DFT results

With r²SCAN, we obtain for Ca$_{2}$Sn$_{3}$ (space group Cmce) an interband ε$_{2}$ at 3 eV of 15 and an interband ε$_{2}$ at 5 eV of 5.4.

Calculations on Bi$_{2}$PoSe$_{2}$ (space group R3m) with r2SCAN+rVV10 yield an energy above hull (E$_{hull}$) of 0.0 meV per atom, a cohesive energy per atom of 2.95 eV/atom, a crystallographic density D$_{x}$ of 8.33 g/cc and a DFT+SOC formation energy of -0.267 eV/atom.

Calculations on ThReI (space group R-3m) with r2SCAN+rVV10 yield an unscreened Drude plasma energy of 2.22 eV, an unscreened plasma energy (minimum over polarisation directions) of 0.17 eV, an energy of the lowest-lying plasmon of 15.49 eV, an absorptance averaged over the solar spectrum in the opaque limit of 62 %, a T$_{vis}$ of a 10 nm film of 39 % and a spectral extent of optical hyperbolicity of 0.08 eV.

Calculations on SrDyAl3O7 (space group Cmm2) with r²SCAN (remark: 4f levels left out) yield an energy above hull (E$_{hull}$) of 23 meV per atom and a crystallographic density D$_{x}$ of 4.76 g/cc.

With r²SCAN, we obtain for LiInZrS$_{4}$ (space group Imma) a volume of 22.1 Å^3/atom.

With r²SCAN, we obtain for TaNi$_{9}$As$_{2}$ (space group P4/mmm) a B$_{0}$ of 206 GPa.

Calculations on Ni$_{3}$Si (space group P6$_{3}$/mmc) with r²SCAN yield a mean atoms-in-molecules (AIM) charge on Ni of -0.15 e and a mean atoms-in-molecules (AIM) charge on Si of 0.44 e.

With r²SCAN, we obtain for TmCd$_{2}$ (space group P6/mmm) an E$_{f}$ of -0.35 eV/atom.

Calculations on CaCrH5 (space group Pnma) with r²SCAN yield an effective mass of electrons of 2.60 mₑ.

With r²SCAN, we obtain for Mg$_{8}$Rh$_{2}$Pd (space group C2/m) a L* (CIELAB colour) of 79, an a* coordinate in CIELAB color space of 2, a color parameter b* of 0.00 and a CIELAB chroma of 2.

With r2SCAN + SOC, we obtain for TaCo$_{2}$Cu (space group I4/mmm) an orbital magnetic moment of cobalt with spins along c of 0.076 μ_B and a μ$_{orb}$ of Co (spins ∥ a) of 0.058 μ_B.

With r2SCAN+U, we obtain for Na$_{3}$Cr$_{3}$VO$_{8}$ (space group C2) a nearest-neighbour bond length d(V–O) of 1.93 angstrom, a nearest-neighbour bond length d(Cr–O) of 2.00 angstrom and a nearest-neighbour bond length d(Na–O) of 2.35 angstrom.